- Rb2TiI4Cl2 (C2/m): r2SCAN+rVV10 shifted to the HSE06 gap RI at 589 nm (vibration direction 46° from a) 2.42, RI at 589 nm (38° from the c axis) 2.86, refractive index at 589 nm for light polarized along b 4.37
- CCsN<sub>4</sub>O<sub>2</sub> (P-1): r2SCAN shifted to the HSE06 gap RI at 589 nm (34° from the c axis) 1.55, refractive index at 589 nm nearly normal to the ac plane 1.91, RI at 589 nm (vibration direction 32° from a) 2.43
- AgBr<sub>4</sub>LiPb (Imma): r2SCAN+rVV10 shifted to the HSE06 gap refractive index at 589 nm for light polarized along a 2.12, refractive index at 589 nm for light polarized along b 2.18, refractive index along the c axis at 589 nm 2.14
- CaO<sub>6</sub>PuSr<sub>2</sub> (P2<sub>1</sub>/c): r2SCAN shifted to the HSE06 gap RI at 589 nm (14° from the c axis) 2.00, refractive index at 589 nm for light polarized along b 2.03, RI at 589 nm (vibration direction 49° from a) 2.04